Calculated properties

Ba2SrSb2(201) surface in P21/c, monoclinic by r2SCAN+rVV10 → E_surf 0.60 J m⁻²
Ag4Mn3O8 in R32, rhombohedral by r2SCAN+U → mass per unit volume 6.81 g/cm³, decomposition energy ΔE_d (compound minus competing phases) -31 meV/atom
Y4Ge2N in I4/mmm, tetragonal by r2SCAN, for the best-conducting or the mean polarisation (remark: above a zero of ε1 at 1.05 eV that is too damped to count) → lowest plasmon excitation energy (polarization-averaged or polarized along the best-conducting direction) 13.99 eV
Mg2ZnS3 in Cc, monoclinic by r2SCAN → V/N 21.6 Å³ per atom